Simulation summary

HSE06 gives AuSc18Ga5O36 (space group P-3) a magnetic moment per atom of 0.03 μ_B/atom.

r2SCAN gives Nb9Mo2C9 (space group P-1) a magnetic moment per atom of 0.00 μ_B/atom.

r²SCAN+rVV10 predicts that a Mg3Sc2Al8Te8S10(001) slab (space group P2/m) has an electron affinity E_ea calculated with a semilocal XC functional of 4.51 eV and an ionization energy (IE) calculated with a semilocal XC functional of 5.53 eV.

HSE06+MBD-FI (on r²SCAN+D4's structures) gives VO2(IO3) (space group Pc) (scheme: MBD-FI, parts: layers) a HSE06 exfoliation energy per unit area with many-body dispersion (MBD-FI) of 31.0 meV/Å².

r²SCAN+rVV10 gives Li3BiMg2O6 (space group Fddd) an electron effective mass m* of 0.67 m_e.

r2SCAN predicts that the (100) surface of zinc-blende CdTe (space group F-43m) has a surface energy per unit area of 0.35 J/m².

r2SCAN predicts that a Mg14Rh6IrCu21(111) slab (space group P1) has an adsorption energy of intact CH4 (r²SCAN) of -0.08 eV.

r²SCAN+U gives CuNiMnO4 (space group P4122) a magnetic moment per atom of 0.57 μ_B/atom.

PBEsol predicts that a neutral Mg vacancy in MgCoIr (space group Cmcm) has a net moment change per monovacancy (ΔM_vac) of 0.61 μ_B.

r²SCAN+rVV10 predicts that GaCl3 (space group R-3) has a formation energy per atom of -1.37 eV per atom. Measurements on GaCl3 (phase not stated) find a formation enthalpy of -524.7 kJ/mol (298 K).

r2SCAN gives Mo2ReSi6 (space group I4/mmm) a B_0 of 227 GPa.

r2SCAN gives CsGd2Ru6Si4As2 (space group I4/mmm) (remark: the magnetic order is undecided) a highest magnetic moment on any atom of 7.07 μ_B, a magnetization of 0.57 T, an absolute spin polarisation at the Fermi level of 7 % and a magnetic energy difference ΔE = E_other − E_FM (lowest-energy other order) of 2 meV per magnetic atom.